Calculated properties

Within r²SCAN molecular dynamics, the recoil ejection of CuCl from the surface of initially bare Cu(110), then modified (added Cl: 8.4 per nm²) (kick along the outward normal to the group CuCl as a whole with ligands that it shared with its neighbours, which has 7 Cu-Cu, 1 Cu-Cl and 2 Cl-Cu bonds to the surface and whose Cu lies 1.82 Å below the highest atom, 0.72 nm² cell at 0 K, one trajectory after a recoil of 5.587 eV) is found to have a force pulling the CuCl back (at 141.97 fs) of 0.92 eV/Å, a force pulling the CuCl back (at 167.93 fs) of 0.85 eV/Å, a force pulling the CuCl back (at 203.66 fs) of 0.75 eV/Å and a force pulling the CuCl back (at 243.84 fs) of 0.27 eV/Å.